Computed values

When the first transition structure for H₃O⁺-assisted scission of the Si-O bond of Si(OH)₃-OSi(OH)₃, a molecular model of SiO₂, by HF in water (3 further explicit waters, etchant at 1 mol/L, its parts already together, associative path; at this point: Si-F forms and 2 H transfers) is calculated with B3LYP-D4/C-PCM, the distance between the central Si and the leaving O is 1.627 Å, the imaginary-mode frequency ν_i (magnitude) is 200 1/cm, the incipient Si–F bond length is 2.238 Å and the angle between the incoming and leaving groups at the reaction center is 82 degrees.